Calculated properties

Q: What does DFT (PBEsol) give for zinc-blende beryllium selenide?
A: The average volume per atom is 16.9 Å3/atom.